According to r²SCAN, α-pentatantalum trisilicide (I4/mcm, #140) (T = 600 K) has a cubic-to-harmonic force ratio in percent at classical thermal displacements of 15, a % of heat-carrying phonon scattering from 4ph processes of 17 and a coherence contribution to lattice thermal conductivity in percent of 1.
According to r²SCAN, Ga$_3$SiCN$_3$ (Pm, #6) (T = 300 K) has a cubic-to-harmonic force ratio in percent at classical thermal displacements of 13, a % of heat-carrying phonon scattering from 4ph processes of 3 and a coherence contribution to lattice thermal conductivity in percent of 0.00.